First-principles data

HISS gives substitutional C on the Si site near the interface of nitrided SiO2 on 4H-SiC(11-20) (0.9 Å into the 4H-SiC from interface 1) (remark: one site in one model; shallow levels aren't counted) a q(EF = E_VBM), 4H-SiC of 1 e and a q(EF = EC), 4H-SiC of -1 e.